* Ge (Fd-3m), ordered alloy with Si substituting for 1 of 2 Ge atoms, GeSi (F-43m), uncharged cell, pure shear stress on (111) along [11-2], other stresses zero: r2SCAN bond distance r_Ge–Si (bond with the largest elongation, shear strain 0%) 2.402 angstrom, bond distance r_Ge–Si (bond with the largest elongation, shear strain 1.4%) 2.405 angstrom, bond distance r_Ge–Si (bond with the largest elongation, shear strain 3.5%) 2.411 angstrom, bond distance r_Ge–Si (bond with the largest elongation, shear strain 7%) 2.420 angstrom, bond distance r_Ge–Si (bond with the largest elongation, shear strain 10.5%) 2.428 angstrom, bond distance r_Ge–Si (bond with the largest elongation, shear strain 14%) 2.435 angstrom
* atomic F adsorbed on Ru(0001), with a quarter layer of O in hcp hollows (2×2), coverage 0.99 per nm²: r2SCAN+rVV10 adsorbate charge state from Bader charge analysis (net charge, electron gain negative) -0.62 e, adsorption-induced work function change 0.38 eV, absolute Hirshfeld spin moment of the adsorbate 0.00 Bohr magnetons
* bare Mo(110), reaction Hf(NMe2)4 → C8H23HfN4* + H* (by C-H scission; Hf(NMe2)4 = tetrakis(dimethylamido)hafnium) at a full inhibitor layer of pyridine (bound by pyridine → C5H4N* + ½ H2; 4.6 per nm²), less one molecule per cell,, 1.54 nm² cell: r2SCAN+rVV10 (remark: not checked against measurements) transition-state energy referenced to the reactants at infinite separation 0.27 eV, activation barrier relative to the adsorbed state 0.99 eV, TS energy on the inhibited surface relative to that on the uninhibited surface, each at its best site 3.52 eV, reaction energy with the products still adsorbed, referenced to the separated reactants -0.33 eV
* CH$_{2}$CC on Al/Rh-terminated RhAl(110): r2SCAN+rVV10//rev-vdW-DF2 (remark: the same calculation in rev-vdW-DF2 missed its lab check) E$_{f}$ (vs. CH$_{4}$(g), H$_{2}$(g)) 4.76 eV